Calculated properties

r²SCAN+D3(BJ)-ATM run on MgAl₂GeO₆ (space group R3) (remark: doubtful: it includes the strain energy of another functional's geometry) finished: formation energy per atom = -2.84 eV atom⁻¹
DFT-r2SCAN run on CdHg2ZnTe4 (space group Cm) finished: unit-cell parameter a = 15.15 Å, b = 4.556 Å, lattice parameter c = 7.900 Å, density = 6.737 g/cm^3, mean nearest-neighbor separation = 2.745 Å, lattice parameter β (conventional cell) = 99.89 °
DFT-HSE06 run on Cs₂Ta₂TeSSe₄ (space group P1) finished: formation energy per atom = -1.08 eV atom⁻¹
PET-OMat-S (machine-learned potential) run on Na₂MnSnCl₆ (space group R3) (remark: without LO-TO splitting) finished: top zone-centre optical mode = 237 cm-1